rev-vdW-DF2 predicts that H transfer from adsorbed SiHF to the Ni/Si-terminated NiSi(010) surface (unit cell with b < a < c) to give SiF* and H* (remark: not checked against measurements) has a reaction energy relative to isolated adsorbed species, without coadsorbate interactions of -0.30 eV.